A sheet of GeS was studied in DFT-PBEsol, where its calculated energy band gap equals 1.27 eV. Within DFT-HSE06, Cd3SeTe2 (I-4m2) (pressure: 4.5 GPa) is found to have a calculated energy band gap of 1.46 eV.